Relaxed structures from a DFT study of an Al vacancy near the interface of pseudomorphic Al0.5Ga0.5N on GaN(0001)

They can include metastable forms and reference structures, such as a clean host or a free molecule. Learned potentials proposed many of the starting structures, and made any amorphous part.

A periodic cell (Al79Ga240N320, charge +2, net moment 1 μB), relaxed in HSE06:
639
Lattice="12.7344 11.0283 0 -12.7344 11.0283 0 0 0 25.6158" pbc="T T T"
N 1.607 4.579 0.648
N 0.019 1.829 0.706
N -4.768 4.586 0.683
N -1.578 4.587 0.722
N 4.776 4.585 0.698
N -6.363 7.342 0.691
N -3.174 7.346 0.728
N 0.007 7.342 0.675
N 3.191 7.347 0.715
N 6.369 7.345 0.676
N -11.133 10.111 0.717
N -7.953 10.102 0.688
N -4.766 10.104 0.736
N -1.587 10.102 0.683
N 1.6 10.105 0.722
N 4.779 10.104 0.677
N 7.968 10.106 0.725
N 11.148 10.105 0.684
N -9.546 12.857 0.657
N -6.36 12.861 0.726
N -3.179 12.862 0.687
N 0.007 12.864 0.727
N 3.187 12.861 0.681
N 6.377 12.862 0.725
N 9.561 12.859 0.68
N -4.772 15.619 0.683
N -1.584 15.622 0.729
N 1.595 15.618 0.685
N 4.784 15.618 0.729
N -3.175 18.38 0.727
N 0.005 18.377 0.688
N 3.191 18.375 0.737
Ga -3.179 3.668 1.339
Ga 0.021 3.672 1.337
Ga 3.187 3.665 1.329
Ga -4.771 6.423 1.342
Ga -1.577 6.43 1.349
Ga 1.596 6.419 1.322
Ga 4.784 6.427 1.337
Ga -6.363 9.18 1.346
Ga 0.003 9.18 1.333
Ga 3.194 9.187 1.345
Ga 6.365 9.182 1.333
Ga -7.957 11.94 1.338
Ga -1.59 11.939 1.339
Ga 1.602 11.945 1.349
Ga 4.776 11.939 1.335
Ga 11.149 11.942 1.337
Ga -6.36 14.705 1.342
Ga -3.183 14.698 1.34
Ga 3.184 14.695 1.34
Ga -4.777 17.456 1.336
Ga 1.591 17.451 1.347
Ga 0.002 20.213 1.342
Ga -9.539 9.188 1.356
Ga -3.169 9.186 1.355
Ga 9.56 9.19 1.354
Ga -11.126 11.947 1.352
Ga -4.762 11.946 1.355
Ga 7.971 11.945 1.351
Ga 0.009 14.702 1.353
Ga 6.379 14.701 1.353
Ga -1.583 17.46 1.356
Ga 4.788 17.456 1.36
N -3.18 3.671 3.296
N 0.009 3.672 3.293
N 3.185 3.668 3.287
N -4.773 6.429 3.299
N -1.586 6.429 3.301
N 1.594 6.423 3.284
N 4.78 6.427 3.293
N -9.547 9.19 3.308
N -6.367 9.186 3.303
N -3.178 9.187 3.307
N 0.002 9.184 3.292
N 3.189 9.187 3.298
N 6.369 9.186 3.292
N 9.558 9.19 3.306
N -11.135 11.946 3.302
N -7.96 11.944 3.295
N -4.772 11.946 3.307
N -1.591 11.943 3.298
N 1.597 11.945 3.303
N 4.777 11.943 3.294
N 7.966 11.946 3.303
N 11.149 11.945 3.294
N -6.365 14.703 3.297
N -3.183 14.701 3.298
N 0.004 14.703 3.306
N 3.185 14.701 3.298
N 6.373 14.703 3.305
N -4.774 17.458 3.294
N -1.586 17.461 3.308
N 1.593 17.458 3.303
N 4.78 17.46 3.311
N 0.004 20.217 3.299
Ga 0.005 1.836 3.934
Ga -4.771 4.592 3.937
Ga -1.586 4.59 3.929
Ga 1.598 4.591 3.932
Ga 4.777 4.591 3.929
Ga -6.362 7.349 3.941
Ga -3.18 7.348 3.934
Ga 0.007 7.348 3.929
Ga 3.186 7.347 3.923
Ga 6.369 7.349 3.93
Ga -11.14 10.108 3.939
Ga -7.955 10.108 3.941
Ga -4.772 10.106 3.936
Ga -1.586 10.106 3.936
Ga 1.594 10.105 3.929
Ga 4.778 10.106 3.931
Ga 7.96 10.106 3.931
Ga 11.148 10.109 3.939
Ga -9.546 12.865 3.939
Ga -6.366 12.864 3.933
Ga -3.179 12.864 3.938
Ga 0.002 12.862 3.933
Ga 3.187 12.863 3.935
Ga 6.369 12.862 3.931
Ga 9.557 12.864 3.936
Ga -4.773 15.622 3.933
Ga -1.59 15.62 3.935
Ga 1.595 15.62 3.939
Ga 4.777 15.619 3.936
Ga -3.183 18.378 3.934
Ga 0.003 18.38 3.941
Ga 3.185 18.378 3.939
N 0.002 1.837 5.895
N -4.775 4.595 5.894
N -1.589 4.593 5.89
N 1.593 4.592 5.892
N 4.773 4.593 5.889
N -6.367 7.352 5.897
N -3.184 7.351 5.892
N 0.001 7.351 5.887
N 3.183 7.35 5.883
N 6.366 7.351 5.888
N -11.142 10.111 5.899
N -7.96 10.11 5.901
N -4.776 10.109 5.894
N -1.592 10.109 5.893
N 1.591 10.108 5.887
N 4.776 10.108 5.888
N 7.959 10.108 5.89
N 11.145 10.11 5.899
N -9.552 12.865 5.898
N -6.37 12.865 5.893
N -3.184 12.866 5.894
N -0.001 12.865 5.892
N 3.183 12.866 5.892
N 6.367 12.865 5.89
N 9.554 12.865 5.894
N -4.776 15.622 5.891
N -1.593 15.623 5.894
N 1.592 15.623 5.896
N 4.775 15.623 5.894
N -3.184 18.38 5.892
N 0 18.383 5.899
N 3.183 18.382 5.899
Ga -3.183 3.677 6.522
Ga 0 3.675 6.527
Ga 3.184 3.675 6.528
Ga -4.775 6.433 6.526
Ga -1.591 6.434 6.521
Ga 1.592 6.434 6.519
Ga 4.774 6.433 6.519
Ga -9.552 9.191 6.534
Ga -6.366 9.191 6.528
Ga -3.184 9.19 6.526
Ga 0 9.19 6.521
Ga 3.182 9.189 6.519
Ga 6.366 9.189 6.52
Ga 9.549 9.189 6.523
Ga -11.142 11.947 6.533
Ga -7.959 11.949 6.532
Ga -4.776 11.947 6.526
Ga -1.592 11.947 6.526
Ga 1.59 11.946 6.523
Ga 4.775 11.946 6.522
Ga 7.957 11.946 6.522
Ga 11.144 11.948 6.529
Ga -6.368 14.704 6.523
Ga -3.185 14.704 6.526
Ga -0.002 14.703 6.526
Ga 3.183 14.703 6.526
Ga 6.366 14.703 6.524
Ga -4.777 17.46 6.522
Ga -1.594 17.46 6.526
Ga 1.592 17.46 6.528
Ga 4.775 17.461 6.528
Ga 0.002 20.219 6.532
N -3.188 3.679 8.481
N -0.004 3.675 8.493
N 3.181 3.675 8.491
N -4.78 6.437 8.485
N -1.596 6.437 8.482
N 1.588 6.437 8.477
N 4.771 6.435 8.48
N -9.557 9.194 8.501
N -6.371 9.194 8.488
N -3.189 9.194 8.487
N -0.004 9.194 8.48
N 3.179 9.192 8.479
N 6.364 9.192 8.479
N 9.547 9.191 8.485
N -11.146 11.949 8.502
N -4.781 11.949 8.488
N -1.597 11.95 8.484
N 1.587 11.949 8.483
N 4.772 11.949 8.48
N 7.955 11.948 8.483
N -7.966 11.952 8.495
N 11.143 11.951 8.493
N -6.37 14.706 8.484
N -3.188 14.705 8.485
N -0.004 14.705 8.487
N 3.18 14.706 8.484
N 6.363 14.706 8.485
N -4.779 17.462 8.481
N -1.596 17.462 8.487
N 1.589 17.462 8.487
N 4.772 17.464 8.49
N 0.001 20.222 8.497
Ga -0.002 1.839 9.128
Ga -4.78 4.599 9.112
Ga -1.6 4.601 9.11
Ga 1.59 4.604 9.108
Ga 4.775 4.599 9.114
Ga -6.369 7.356 9.117
Ga -3.189 7.356 9.115
Ga -0.003 7.358 9.109
Ga 3.179 7.356 9.11
Ga 6.365 7.355 9.11
Ga -11.146 10.114 9.133
Ga -7.958 10.112 9.117
Ga -4.78 10.113 9.122
Ga -1.595 10.113 9.114
Ga 1.587 10.111 9.113
Ga 4.772 10.111 9.109
Ga 7.952 10.11 9.112
Ga 11.136 10.109 9.111
Ga -9.555 12.869 9.129
Ga -6.369 12.87 9.118
Ga -3.187 12.868 9.117
Ga -0.006 12.866 9.117
Ga 3.18 12.867 9.112
Ga 6.36 12.867 9.113
Ga 9.544 12.872 9.108
Ga -4.778 15.625 9.115
Ga -1.598 15.622 9.117
Ga 1.589 15.622 9.114
Ga 4.77 15.623 9.116
Ga -3.19 18.379 9.115
Ga -0.003 18.377 9.113
Ga 3.179 18.378 9.119
N -0.003 1.838 11.114
N -4.782 4.603 11.072
N -1.606 4.603 11.073
N 1.588 4.608 11.067
N 4.773 4.6 11.075
N -6.373 7.361 11.079
N -3.196 7.359 11.078
N -0.006 7.362 11.068
N 3.176 7.358 11.071
N 6.365 7.358 11.068
N -11.15 10.12 11.122
N -7.96 10.115 11.08
N -4.788 10.116 11.088
N -1.599 10.117 11.073
N 1.582 10.112 11.075
N 4.771 10.115 11.068
N 7.95 10.112 11.075
N 11.134 10.111 11.074
N -9.562 12.87 11.11
N -6.376 12.871 11.081
N -3.192 12.87 11.079
N -0.011 12.867 11.079
N 3.178 12.87 11.071
N 6.356 12.869 11.075
N 9.542 12.875 11.069
N -4.781 15.626 11.076
N -1.602 15.622 11.08
N 1.587 15.626 11.075
N 4.766 15.625 11.079
N -3.193 18.38 11.078
N -0.004 18.38 11.075
N 3.175 18.381 11.085
Ga -3.197 3.683 11.707
Ga -0.008 3.703 11.684
Ga 3.178 3.7 11.703
Ga -4.784 6.438 11.713
Ga -1.599 6.448 11.696
Ga 1.583 6.448 11.706
Ga 4.772 6.444 11.697
Ga -9.539 9.186 11.7
Ga -6.373 9.194 11.724
Ga -3.189 9.2 11.704
Ga -0.01 9.198 11.71
Ga 3.178 9.198 11.699
Ga 6.356 9.193 11.708
Ga 9.538 9.189 11.698
Ga -7.954 11.948 11.713
Ga 4.764 11.949 11.709
Ga 11.116 11.945 11.696
Ga -11.145 11.957 11.735
Ga -4.782 11.956 11.714
Ga -1.603 11.951 11.717
Ga 1.585 11.951 11.701
Ga 7.947 11.951 11.696
Ga -6.37 14.709 11.71
Ga -3.194 14.705 11.717
Ga -0.006 14.705 11.703
Ga 3.174 14.703 11.711
Ga 6.361 14.708 11.699
Ga -4.787 17.461 11.712
Ga -1.601 17.459 11.701
Ga 1.583 17.457 11.712
Ga 4.774 17.461 11.702
Ga -0.021 20.209 11.7
N 0.013 3.726 13.643
N -3.225 3.668 13.68
N 3.15 3.693 13.667
N -4.816 6.426 13.685
N 1.552 6.434 13.672
N -1.574 6.47 13.654
N 4.8 6.468 13.65
N -9.508 9.202 13.669
N -6.412 9.185 13.702
N -3.167 9.221 13.662
N -0.042 9.186 13.679
N 3.205 9.218 13.655
N 6.329 9.181 13.677
N 9.571 9.209 13.658
N -7.986 11.936 13.686
N -1.638 11.939 13.688
N 4.734 11.935 13.679
N 11.08 11.929 13.674
N -4.764 11.975 13.678
N 1.611 11.972 13.658
N 7.974 11.969 13.655
N -6.346 14.72 13.67
N -3.225 14.689 13.688
N 0.021 14.725 13.66
N 3.146 14.69 13.682
N 6.39 14.726 13.657
N -4.815 17.446 13.682
N 1.555 17.446 13.687
N -1.573 17.477 13.661
N 4.803 17.479 13.662
N -0.052 20.19 13.68
N -11.123 11.975 13.824
Ga -0.093 1.899 14.207
Ga -11.148 10.026 14.219
Al -9.486 12.933 14.23
Al -4.79 4.604 14.257
Ga -1.613 4.628 14.266
Al 1.585 4.622 14.253
Ga 4.781 4.625 14.281
Al -6.376 7.359 14.265
Ga -3.194 7.37 14.273
Al -0.01 7.369 14.257
Ga 3.179 7.366 14.273
Al 6.359 7.362 14.258
Al -7.961 10.128 14.288
Ga -4.781 10.121 14.287
Al -1.604 10.119 14.263
Ga 1.585 10.118 14.273
Al 4.765 10.114 14.258
Ga 7.948 10.114 14.27
Al 11.12 10.106 14.253
Ga -6.375 12.875 14.309
Al -3.199 12.871 14.274
Ga -0.009 12.87 14.275
Al 3.171 12.868 14.259
Ga 6.353 12.871 14.27
Al 9.517 12.877 14.253
Al -4.786 15.627 14.267
Ga -1.601 15.62 14.275
Al 1.582 15.619 14.26
Ga 4.77 15.621 14.272
Ga -3.194 18.38 14.272
Al -0.017 18.362 14.259
Ga 3.187 18.364 14.274
N 1.535 4.597 16.135
Al -11.152 11.971 16.134
N -9.577 12.901 16.145
N -0.006 1.877 16.216
N -4.819 4.586 16.157
N -1.579 4.628 16.228
N 4.808 4.634 16.221
N -6.412 7.348 16.166
N 6.335 7.348 16.152
N -3.17 7.384 16.234
N -0.046 7.351 16.152
N 3.204 7.38 16.23
N -11.12 10.121 16.233
N -8.013 10.132 16.208
N -4.766 10.139 16.25
N -1.64 10.101 16.161
N 1.611 10.134 16.232
N 4.738 10.098 16.156
N 7.986 10.133 16.231
N 11.109 10.098 16.159
N -3.248 12.851 16.174
N 0.013 12.886 16.236
N 3.141 12.852 16.158
N 6.387 12.888 16.23
N 9.508 12.857 16.155
N -4.819 15.607 16.165
N -1.573 15.641 16.237
N 1.551 15.606 16.16
N 4.797 15.642 16.234
N -3.16 18.402 16.234
N -0.038 18.367 16.163
N 3.206 18.4 16.238
N -6.399 12.877 16.297
Ga -3.205 3.686 16.79
Al 0 3.714 16.764
Ga -4.791 6.438 16.799
Ga 1.571 6.448 16.802
Al -1.597 6.461 16.785
Al 4.777 6.454 16.799
Al -9.544 9.187 16.79
Ga -6.384 9.197 16.811
Al -3.191 9.208 16.801
Ga -0.02 9.2 16.8
Al 3.18 9.203 16.795
Ga 6.351 9.192 16.799
Al 9.543 9.193 16.793
Ga -1.62 11.95 16.804
Ga 4.755 11.945 16.798
Ga 11.11 11.947 16.771
Al -4.804 11.959 16.823
Al 1.585 11.955 16.797
Al 7.948 11.953 16.788
Al -6.382 14.725 16.811
Ga -3.207 14.704 16.807
Al -0.006 14.707 16.798
Ga 3.168 14.697 16.8
Al 6.365 14.709 16.793
Ga 1.577 17.448 16.796
Ga -4.797 17.462 16.8
Al -1.601 17.461 16.793
Al 4.78 17.46 16.793
Ga -0.024 20.212 16.781
Ga 3.161 3.732 16.864
Ga -8.056 11.982 16.883
N 0.022 3.733 18.666
N 3.146 3.898 18.716
N -1.573 6.484 18.684
N 4.834 6.515 18.685
N -9.501 9.167 18.691
N -3.168 9.226 18.698
N 3.213 9.227 18.689
N 9.599 9.221 18.69
N 11.107 11.936 18.745
N -4.803 11.979 18.721
N 1.615 11.975 18.692
N 7.985 11.969 18.684
N -6.34 14.741 18.704
N 0.025 14.725 18.693
N 6.403 14.721 18.69
N -1.565 17.48 18.689
N 4.82 17.466 18.691
N -3.216 3.664 18.757
N -4.809 6.418 18.76
N 1.522 6.475 18.757
N -6.412 9.177 18.774
N -0.049 9.2 18.76
N 6.346 9.194 18.759
N -1.648 11.94 18.764
N 4.738 11.935 18.759
N -3.226 14.691 18.767
N 3.149 14.687 18.761
N 1.556 17.437 18.762
N -4.803 17.456 18.761
N -0.018 20.21 18.755
N -8.147 11.941 18.988
Al -4.79 4.596 19.33
Al 1.614 4.644 19.303
Ga 4.76 4.642 19.296
Ga -1.621 4.667 19.326
Al -6.367 7.339 19.337
Ga -3.19 7.378 19.335
Al -0.019 7.386 19.331
Ga 3.19 7.367 19.313
Al 6.369 7.374 19.331
Al -1.609 10.121 19.335
Ga 1.595 10.122 19.329
Al 4.768 10.111 19.328
Ga 7.967 10.118 19.331
Al 11.133 10.105 19.341
Al -3.211 12.871 19.338
Ga -0.004 12.87 19.333
Al 3.17 12.861 19.33
Ga 6.362 12.869 19.331
Al 9.493 12.876 19.326
Al -4.785 15.635 19.336
Ga -1.593 15.619 19.335
Al 1.58 15.602 19.333
Ga 4.786 15.607 19.335
Al -0.022 18.333 19.334
Ga 3.21 18.304 19.343
Ga -3.18 18.388 19.333
Ga -0.287 2.056 19.418
Ga -11.093 9.802 19.439
Al -7.967 10.037 19.397
Ga -4.776 10.124 19.352
Ga -6.384 12.935 19.398
N -9.425 12.23 19.607
N -9.451 12.634 20.97
N -4.8 4.564 21.221
N 1.564 4.563 21.202
N -6.391 7.309 21.227
N -0.034 7.331 21.224
N 6.345 7.339 21.224
N -1.625 10.088 21.227
N 4.746 10.089 21.221
N 11.119 10.085 21.222
N -3.21 12.845 21.229
N 3.152 12.843 21.223
N 9.535 12.84 21.214
N -4.799 15.607 21.227
N 1.559 15.596 21.224
N -0.031 18.353 21.22
N 0.068 1.843 21.254
N -1.548 4.604 21.281
N 4.837 4.615 21.273
N -3.149 7.364 21.294
N 3.22 7.368 21.281
N -7.966 10.026 21.264
N -11.103 10.079 21.297
N -4.738 10.119 21.308
N 1.625 10.125 21.291
N 8 10.129 21.291
N -6.301 12.885 21.332
N 0.033 12.881 21.293
N 6.407 12.879 21.29
N -1.557 15.639 21.294
N 4.812 15.629 21.294
N -3.144 18.4 21.292
N 3.22 18.376 21.297
Ga 3.213 3.678 21.726
Al -11.102 11.907 21.797
Ga -3.187 3.669 21.867
Al 0.03 3.704 21.871
Ga -4.772 6.412 21.871
Al -1.579 6.439 21.868
Ga 1.593 6.435 21.851
Al 4.79 6.442 21.852
Al -9.507 9.147 21.912
Ga -6.338 9.142 21.892
Al -3.166 9.187 21.874
Ga -0.005 9.186 21.865
Al 3.193 9.192 21.858
Ga 6.36 9.187 21.864
Al 9.552 9.186 21.869
Ga -7.863 11.874 21.886
Al -4.737 11.943 21.885
Ga -1.593 11.939 21.869
Al 1.6 11.946 21.865
Ga 4.768 11.937 21.864
Al 7.967 11.946 21.867
Ga 11.122 11.917 21.884
Al -6.343 14.718 21.876
Ga -3.188 14.697 21.87
Al 0.007 14.7 21.869
Ga 3.177 14.688 21.868
Al 6.38 14.698 21.868
Ga 1.583 17.435 21.876
Al 4.796 17.442 21.877
Ga -4.781 17.459 21.866
Al -1.589 17.453 21.871
Ga -0.037 20.18 21.895
N 3.164 3.61 23.717
N 0.044 3.682 23.745
N 4.817 6.445 23.747
N -11.075 11.961 23.683
N -3.206 3.649 23.817
N -4.799 6.403 23.825
N -1.548 6.442 23.757
N 1.569 6.4 23.806
N -9.506 9.195 23.779
N -6.385 9.155 23.838
N -3.138 9.201 23.765
N -0.026 9.163 23.821
N 3.226 9.205 23.753
N 6.341 9.168 23.82
N 9.597 9.21 23.758
N -7.977 11.91 23.813
N -1.618 11.922 23.825
N 4.75 11.925 23.82
N 11.129 11.923 23.817
N -4.726 11.957 23.773
N 1.633 11.963 23.758
N 8.008 11.965 23.757
N -6.318 14.72 23.762
N -3.209 14.681 23.825
N 0.041 14.721 23.761
N 3.156 14.68 23.823
N 6.412 14.718 23.76
N -4.8 17.44 23.821
N 1.563 17.436 23.826
N -1.548 17.48 23.761
N 4.819 17.473 23.766
N -0.024 20.195 23.829
Ga 0.031 1.833 24.377
Al -4.771 4.584 24.404
Ga -1.578 4.593 24.393
Al 1.612 4.575 24.361
Ga 4.784 4.585 24.359
Al -6.359 7.334 24.415
Ga -3.168 7.347 24.397
Al 0.008 7.341 24.394
Al 6.369 7.345 24.395
Ga 3.197 7.351 24.381
Ga -11.123 10.108 24.391
Al -7.945 10.088 24.415
Ga -4.754 10.103 24.407
Al -1.585 10.101 24.403
Ga 1.605 10.107 24.389
Al 4.777 10.103 24.397
Ga 7.969 10.108 24.393
Al 11.143 10.1 24.412
Al -9.534 12.853 24.38
Ga -6.341 12.869 24.398
Al -3.174 12.86 24.408
Ga 0.013 12.863 24.394
Al 3.186 12.858 24.4
Ga 6.379 12.863 24.393
Al 9.555 12.861 24.404
Al -4.768 15.621 24.404
Ga -1.579 15.621 24.396
Al 1.593 15.611 24.406
Ga 4.788 15.614 24.398
Ga -3.172 18.38 24.396
Al 0.002 18.366 24.413
Ga 3.197 18.362 24.411
